When Pb2SnCd2Se5 (lead tin cadmium selenide) in R3m, rhombohedral is calculated with DFT-PBEsol, the V/N is 25.3 Å³ per atom.